Ba4AgAs (P2/m)
functional: HSE06+D3(BJ)
average DOS within approximately ±0.2 eV of the Fermi level: 0.729 states/eV per atom